Calculated properties

Compound; System; Functional; Remark; ¹⁷O quadrupolar coupling constant C_Q [MHz]; EFG tensor asymmetry
a-InGaZnO4 cooled at a rate of 270 × 10¹² K/s; O atom (bonded to 1 Ga and 2 Zn at 1.80 to 1.97 Å), melt-quench model no. 8, without defects; DFT-r2SCAN; "such values missed their lab check; a learned potential made the glass"; 4.55; 0.81